Calculated properties

r²SCAN on r²SCAN+rVV10 geometries run on adsorbate-free Si(100) with buckled Si-Si dimers in a p(2×2) arrangement, surface Si atom (bonded to 3 Si, and to B of the adsorbate; 0.2 Å below the adsorbate-free surface's top heavy atom) beside reacted BMe3 (split into C2H6B (on Si) and CH3 (on Si)), coverage 0.85 per nm² (remark: other products may be lower) finished: Bader charge of Si (ground state) = 0.64 e, Bader charge of Si (with the core hole, counting its charge) = -1.31 e
r2SCAN run on alpha-quartz SiO2 (space group P3221), N on O's site next to S on O's site, charge +1, atom: Si with 3 O at 1.59 to 1.61 Å and 1 S at 2.29 Å, 2.3 Å from the defect finished: Bader charge of Si (ground state) = 3.09 e, change in the Bader charge of Si (from the perfect crystal) = -0.14 e
r2SCAN run on 4H-carborundum, Cl-on-C substitution neighboring a N-on-C substitution (ClC–NC), 4H polytype, charge 0, on the C site with 4 Si at 1.88 to 1.90 Å finished: Bader charge of Si (one atom 1.8 Å from the defect's centre) = 2.00 e, Bader charge of Si (mean over 2 atoms 2.5 Å from the defect's centre, the lower in value of 2 sorts there) = 2.73 e, Bader charge of Si (mean over 2 atoms 2.5 Å from the defect's centre, the higher in value of 2 sorts there) = 2.82 e, Bader charge of C (one atom 2.6 Å from the defect's centre) = -2.75 e, Bader charge of C (one atom 2.7 Å from the defect's centre) = -2.74 e, Bader charge of C (one atom 3.2 Å from the defect's centre) = -2.73 e
r2SCAN run on β-Si3N4 (space group P63/m), Cd on Si's site, charge -2, atom: Si with 4 N at 1.63 to 1.76 Å, 3.0 Å from the defect finished: Bader charge of Si (ground state) = 3.09 e, change in the Bader charge of Si (from the perfect crystal) = 0.01 e